1. Cr$_2$MoV$_3$W$_2$ (I4mm): MACE-MPA-0 (machine-learned potential) transverse acoustic velocity v$_T$ in polycrystalline form 2.942 km s⁻¹, θ$_D$^el 408.9 K
2. Hg$_2$ZnCdSTe$_3$ (Amm2): Stillinger-Weber (force field) transverse acoustic velocity v$_T$ in polycrystalline form 1.662 km s⁻¹, θ$_D$^el 178.4 K
3. SrCaMgPBi (Cmc2$_1$): PBEsol transverse acoustic velocity v$_T$ in polycrystalline form 2.287 km s⁻¹, θ$_D$^el 247.4 K
4. BiScLi$_2$Te$_4$ (P2/m): PBEsol transverse acoustic velocity v$_T$ in polycrystalline form 1.913 km s⁻¹, θ$_D$^el 210.9 K
5. NbSrF$_7$ (P2$_1$/m): PBEsol transverse acoustic velocity v$_T$ in polycrystalline form 2.470 km s⁻¹, θ$_D$^el 348.0 K
6. Cd3Cu (Pmm2): HSE06 transverse acoustic velocity v$_T$ in polycrystalline form 1.837 km s⁻¹, θ$_D$^el 229.1 K
7. Na2YScS4 (P2/m): HSE06 transverse acoustic velocity v$_T$ in polycrystalline form 3.380 km s⁻¹, θ$_D$^el 401.2 K
8. AcCsSeS (P2/m): PBEsol transverse acoustic velocity v$_T$ in polycrystalline form 1.835 km s⁻¹, θ$_D$^el 184.7 K
9. InScAlN$_3$ (P2/m): PBEsol transverse acoustic velocity v$_T$ in polycrystalline form 4.746 km s⁻¹, θ$_D$^el 709.5 K
10. Mg$_2$Ca$_2$Sr$_2$Sb$_3$As (Cm): PBEsol transverse acoustic velocity v$_T$ in polycrystalline form 2.331 km s⁻¹, θ$_D$^el 248.8 K
11. Zn$_2$Zr$_3$HfN$_2$ (Cm): PET-OMat-S (machine-learned potential) transverse acoustic velocity v$_T$ in polycrystalline form 3.064 km s⁻¹, θ$_D$^el 400.8 K
12. Pt$_5$Pd$_3$ (Amm2): PBEsol transverse acoustic velocity v$_T$ in polycrystalline form 1.825 km s⁻¹, θ$_D$^el 249.6 K
13. Ni$_2$LaPN (Cmcm): PBEsol transverse acoustic velocity v$_T$ in polycrystalline form 3.511 km s⁻¹, θ$_D$^el 490.4 K
14. PdAgNi$_2$Ti$_8$ (I4/mmm): MACE-MPA-0 (machine-learned potential) transverse acoustic velocity v$_T$ in polycrystalline form 2.808 km s⁻¹, θ$_D$^el 375.2 K
15. Au$_2$KRbSeS (Amm2): PBEsol transverse acoustic velocity v$_T$ in polycrystalline form 1.068 km s⁻¹, θ$_D$^el 114.8 K
16. Sc$_4$Te$_5$Se (C2): PET-OMAD-S (machine-learned potential) transverse acoustic velocity v$_T$ in polycrystalline form 2.174 km s⁻¹, θ$_D$^el 237.1 K